{"compound": "CsLuF4", "space_group": "P-3m1", "method": "HSE06", "average volume per atom [Å³/atom]": 18.1}
{"compound": "ditellurium chloride", "space_group": "Pnma", "method": "r2SCAN+rVV10", "fraction of the positive contribution to thermal expansion canceled by modes with negative Grüneisen parameters at 300 K (r2SCAN) [%]": 0.0}
{"compound": "CuPdF4", "space_group": "Cc", "method": "r2SCANh", "highest magnetic moment on any atom [μB]": 1.39, "magnetization [T]": 0.00, "min(E_non-FM) − E_FM [meV per magnetic atom]": -35}
{"compound": "CsH4F5", "space_group": "Fdd2", "method": "r2SCAN", "average volume per atom [Å³/atom]": 14.4}
{"compound": "RbNi2Te2", "space_group": "I4/mmm", "method": "r2SCAN+rVV10", "E_form [eV atom⁻¹]": -0.46}
{"compound": "CsRbF2", "space_group": "R-3m", "method": "r2SCAN+rVV10", "E_form [eV atom⁻¹]": -2.91}
{"compound": "CsFeSnS4", "space_group": "Cm", "method": "r2SCAN+rVV10", "average volume per atom [Å³/atom]": 29.9}
{"compound": "ordered BeSe0.5S0.5", "space_group": "Pna2_1", "method": "HSEsol", "calculated E_gap [eV]": 4.12}